SrAuZn3 (I4mm), neutral B interstitial, 25-atom cell, from the pure elements; hybrid DFT (HSE06) (remark: doubtful: it includes the strain energy of another functional's geometry); E_form 1.8 eV
AgC4NH3I (P-1), neutral V_I, 60-atom host supercell, chemical potentials taken from the elemental phases; HSE06+D3(BJ) (remark: doubtful: it includes the strain energy of another functional's geometry); E_form 3.5 eV
V6WO12 (R-3), neutral W_V, 38-atom host supercell, chemical potentials taken from the elemental phases; r2SCAN+D3(BJ)-ATM; E_form 2.8 eV
Al2AsSb (Pmm2), neutral Al-on-As antisite (site 2 of 2), 48-atom cell, from the pure elements; TM (remark: doubtful: it includes the strain energy of another functional's geometry); E_form 3.4 eV
In7GaSe4S4 (P1), neutral In vacancy (site 2 of 7), 32-atom cell, from the pure elements; r2SCAN+D3(BJ) (remark: doubtful: it includes the strain energy of another functional's geometry); E_form 2.8 eV
Y3Co3In (Cmcm), neutral Y_Co (next to 1 Co), 42-atom host supercell, chemical potentials taken from the elemental phases; r2SCAN+rVV10 (remark: doubtful: it includes the strain energy of another functional's geometry); E_form 1.3 eV
ordered HgS0.2Se0.2Te0.6 (Cm), neutral S_Te (site 2 of 3), 30-atom host supercell, chemical potentials taken from the elemental phases; DFT (LDA) (remark: doubtful: it includes the strain energy of another functional's geometry); E_form 0.1 eV
SrPtAl6 (P4/mmm), neutral Pt_Al (5-fold site), 32-atom host supercell, chemical potentials taken from the elemental phases; r2SCAN+SOC (remark: doubtful: it includes the strain energy of another functional's geometry); E_form -2.3 eV
Zr3TaSi2 (Fmm2), neutral V_Ta, 36-atom host supercell, chemical potentials taken from the elemental phases; DFT (LDA) (remark: doubtful: it includes the strain energy of another functional's geometry); E_form 3.8 eV
Pt2CuZn (R-3m), neutral V_Cu, 36-atom host supercell, chemical potentials taken from the elemental phases; DFT (r2SCAN); E_form 0.9 eV
ordered PbSnS1.5Se0.5 (P4mm), neutral Se_S (site 1 of 3), 32-atom host supercell, chemical potentials taken from the elemental phases; hybrid DFT (HSE06) (remark: doubtful: it includes the strain energy of another functional's geometry); E_form -0.1 eV
ZrWGe (Pnma), neutral Ge vacancy, 24-atom cell, from the pure elements; DFT (PBEsol); E_form 3.7 eV
ordered ZnSe0.125Te0.875 (P3m1), neutral V_Te (site 1 of 7), 48-atom host supercell, chemical potentials taken from the elemental phases; DFT (LDA) (remark: doubtful: it includes the strain energy of another functional's geometry); E_form 3.8 eV
Ag3SbF12 (P-1), neutral V_Ag (2-fold site), 32-atom host supercell, chemical potentials taken from the elemental phases; r2SCAN+D3(BJ); E_form 3.4 eV
Li2TlI3 (P-4m2), neutral V_Tl, 48-atom host supercell, chemical potentials taken from the elemental phases; DFT (PBEsol); E_form 1.9 eV
Sc5Pd2As (Fmmm), neutral V_Pd, 32-atom host supercell, chemical potentials taken from the elemental phases; BEEF-vdW (remark: doubtful: it includes the strain energy of another functional's geometry); E_form 2.3 eV